First-principles data

Within r2SCAN, the (001) facet of monoclinic As5STh3 (space group C2/m, monoclinic) (remark: on (001), O next to Th, H to As) is found to have a r2SCAN energy of H2O fragments coadsorbed on neighboring sites of -0.74 eV.

The (001) surface of GeAsS3Cl (space group C2/m) was studied in r2SCAN+rVV10, where its ionization potential (semilocal DFT) equals 6.60 eV and its EA (semi-local DFT) equals 4.23 eV.

The (001) facet of tetragonal Te2Zr3 (space group I4/mmm, tetragonal) was studied in r2SCAN, where its vacuum work function equals 4.2 eV.

Within r2SCAN+rVV10, the (100) facet of triclinic HInO5Se (space group P-1, triclinic) (against: Si) (remark: about 0.9 eV less on a face of like energy) is found to have an ionization potential (semilocal DFT) of 9.82 eV and an EA (semi-local DFT) of 6.23 eV.

Within PBEsol, monoclinic Cu3NiY2 (space group P21/m, monoclinic) is found to have a mass density of 7.03 g/cm3, a signed distance to the hull of all other phases (positive above) of 12 meV/atom and a N(EF) of 0.66 per eV per atom.

The (100) surface of SrCaLaTaO6 (space group P21) was studied in r2SCAN, where its ionisation energy equals 5.6 eV.

tetragonal Ge4Mo7Si12V (space group P4/mmm, tetragonal) was studied in r2SCAN, where its volume per atom equals 14 Å³/atom.

cubic BC3Ta4 (space group Pm-3m, cubic) was studied in r2SCAN, where its magnetization M equals 0.0 μB/atom.

tetragonal Ba2FO3Y (space group P4/nmm, tetragonal) was studied in r2SCAN, where its elastic shear modulus equals 37 GPa and its Young's modulus of elasticity equals 96 GPa.

Within r2SCAN+U ΔSCF, scaled to measurement, monoclinic BaO4SiSr (space group P21/c, monoclinic) is found to have an estimated lowest 4f→5d absorption energy of Ce³⁺ of 3.55 eV.

Within r2SCAN, trigonal MgPb2Rh2 (space group P-3m1, trigonal) is found to have a formation energy of -0.2 eV per atom.

Within r2SCAN+U+rVV10, monoclinic CaCu6O8 (space group C2/m, monoclinic) is found to have a volume per atom of 11 Å³/atom.